Q: What does SOGGA give for Sc3TiFe8 in R3m, no. 160 (remark: doubtful)?
A: The density of states within about 0.4 eV of the Fermi level is 0.815 states/eV per atom, the spin polarisation near the Fermi level is 5.03 % and the largest spin moment on one atom is 1.911 μB.

Task: estimate the HSE06 result for chromium substituting for niobium (site 2 of 2) in α-niobium hemicarbide in Pnma, no. 62 (substitution level 1/16).
Answer: density of states within about 0.4 eV of the Fermi level 0.254 states/eV per atom

Task: estimate the r²SCAN result for a neutral vacancy on the cobalt sublattice (site 3 of 3) in FeCo5Ni12 in Cmmm, no. 65 (36-atom supercell).
Answer: density of states within about 0.4 eV of the Fermi level 0.908 states/eV per atom, spin polarisation near the Fermi level -70.34 %, net spin moment of the cell 39.84 μB and largest spin moment on one atom 3.147 μB

Task: estimate the GGA-PBEsol result for a neutral N interstitial in CaAu2Zn5 in Immm (24-atom cell).
Answer: density of states within about 0.4 eV of the Fermi level 0.349 states/eV per atom

Q: What does GGA-PBEsol give for molybdenum substituting for tantalum in A15 Ta3Au (substitution level 1/24)?
A: The density of states within about 0.4 eV of the Fermi level is 1.084 states/eV per atom.

Task: estimate the LDA result for ordered Cr3Sn0.25Si0.75 in Fm-3, no. 202.
Answer: density of states within about 0.4 eV of the Fermi level 0.725 states/eV per atom

Task: estimate the GAM result for MnPt3 in P6_3/mmc, no. 194.
Answer: density of states within about 0.4 eV of the Fermi level 0.862 states/eV per atom, spin polarisation near the Fermi level 7.60 % and largest spin moment on one atom 3.963 μB
In experiments on MnPt3 (Cu3Au type, Pm-3m), the ordered moment is 3.6 μB (for Mn, 77 K, neutron diffraction and magnetization).

Task: estimate the GGA-PBEsol result for titanium substituting for tantalum (site 3 of 3) in ordered Ta0.75Nb0.25C in R-3m, no. 166 (5.56% Ti doping).
Answer: density of states within about 0.4 eV of the Fermi level 0.326 states/eV per atom

Q: What does HSE06 give for ScRuNiSi2 in I-4m2?
A: The density of states within about 0.4 eV of the Fermi level is 0.310 states/eV per atom.

Task: estimate the HSE06 result for a neutral vacancy on the oxygen sublattice (next to 1 Ir) in IrIn2O6 in Pnnm, no. 58 (36-atom supercell) (remark: doubtful: the run may have ended in a false, metastable or unconverged electronic or spin state).
Answer: density of states within about 0.4 eV of the Fermi level 0.208 states/eV per atom

Q: What does WC give for calcium substituting for barium in Ba4SrB3N6 in Im-3m, no. 229 (substitution level 1/8)?
A: The density of states within about 0.4 eV of the Fermi level is 0.428 states/eV per atom.

Task: estimate the HSE12 result for Ga substituting for Zn in Y2ZnAl in Fm-3m (1 in 8).
Answer: density of states within about 0.4 eV of the Fermi level 0.406 states/eV per atom

Task: estimate the GGA-PBEsol result for a neutral vacancy on the zinc sublattice (site 2 of 4) in Zn7Ga3 in P-1, no. 2 (30-atom supercell) (remark: doubtful).
Answer: density of states within about 0.4 eV of the Fermi level 0.269 states/eV per atom

Q: What does HSE06 give for a neutral vacancy on the gold sublattice in Pt5AuZn2 in Pbam, no. 55 (32-atom supercell)?
A: The density of states within about 0.4 eV of the Fermi level is 0.572 states/eV per atom.

Task: estimate the HSEsol result for silicon substituting for phosphorus in CaCu4P2 in R-3m, no. 166 (substitution level 1/8).
Answer: density of states within about 0.4 eV of the Fermi level 0.142 states/eV per atom

Q: What does r2SCAN+SOC give for MgZr6Al in P4/mmm, no. 123?
A: The density of states within about 0.4 eV of the Fermi level is 0.887 states/eV per atom.

Task: estimate the LDA result for Te substituting for Sb (next to 1 Al and 3 In) in InAl5P4Sb2 in P3m1 (1 in 6).
Answer: density of states within about 0.4 eV of the Fermi level 0.198 states/eV per atom

Q: What does optB88-vdW give for aluminum substituting for silicon (next to 1 Mo, 5 Si and 4 W) in ordered W0.75Mo0.25Si2 in Cmmm, no. 65 (substitution level 1/16)?
A: The density of states within about 0.4 eV of the Fermi level is 0.195 states/eV per atom.

Q: What does OFR2 give for tantalum substituting for hafnium in Mg2HfZrRh4 in P4/mmm, no. 123 (substitution level 1/4)?
A: The density of states within about 0.4 eV of the Fermi level is 0.370 states/eV per atom.

Q: What does GGA-PBEsol give for InAu2Sb in Cm, no. 8 (remark: doubtful)?
A: The density of states within about 0.4 eV of the Fermi level is 0.350 states/eV per atom.

Task: estimate the HSE06 result for a neutral Hf-on-Au antisite in Hf2ZrRhAu2Al3 in Amm2 (36-atom cell).
Answer: density of states within about 0.4 eV of the Fermi level 0.420 states/eV per atom

Q: What does HISS give for palladium substituting for silicon in β1-trinickel silicide (substitution level 1/8)?
A: The density of states within about 0.4 eV of the Fermi level is 0.264 states/eV per atom, the spin polarisation near the Fermi level is 13.59 %, the net spin moment of the cell is 6.009 μB and the largest spin moment on one atom is 0.427 μB.

Q: What does r²SCAN give for magnesium substituting for hafnium in HfNi2Si2 in I4/mmm, no. 139 (substitution level 1/5)?
A: The density of states within about 0.4 eV of the Fermi level is 0.519 states/eV per atom.

Q: What does WC give for Nb6AlSn in Pm-3, no. 200?
A: The density of states within about 0.4 eV of the Fermi level is 1.186 states/eV per atom.

Q: What does HISS give for neutral interstitial hydrogen in Ti2Al in I4/mmm, no. 139 (27-atom supercell)?
A: The density of states within about 0.4 eV of the Fermi level is 0.540 states/eV per atom.

Task: estimate the WC result for Mo2Ga2C in P6_3/mmc, no. 194.
Answer: density of states within about 0.4 eV of the Fermi level 0.435 states/eV per atom

Task: estimate the rev-vdW-DF2 result for germanium substituting for niobium in 2H-niobium(IV) sulfide (substitution level 1/8) (remark: doubtful: the cells may differ in a second way, such as a distortion that only some of them made, so their differences needn't come from the stated change).
Answer: density of states within about 0.4 eV of the Fermi level 0.633 states/eV per atom

Task: estimate the GGA-PBEsol result for a neutral zinc-on-aluminum antisite in LaPd4ZnAl2 in R-3m, no. 166 (32-atom supercell).
Answer: density of states within about 0.4 eV of the Fermi level 0.469 states/eV per atom

Q: What does MS1 give for La6In2O in Fm-3m, no. 225?
A: The density of states within about 0.4 eV of the Fermi level is 0.984 states/eV per atom.

Task: estimate the GGA-PBEsol result for gallium substituting for indium in Ni9InSb2 in P4/mmm, no. 123 (substitution level 1/4).
Answer: density of states within about 0.4 eV of the Fermi level 0.660 states/eV per atom

Q: What does r²SCAN give for a neutral palladium-on-gallium antisite in ZrPd5Ga in P4/mmm, no. 123 (28-atom supercell)?
A: The density of states within about 0.4 eV of the Fermi level is 0.414 states/eV per atom.

Q: What does v2-sregTM give for PtAl3 in Pnma, no. 62?
A: The density of states within about 0.4 eV of the Fermi level is 0.239 states/eV per atom.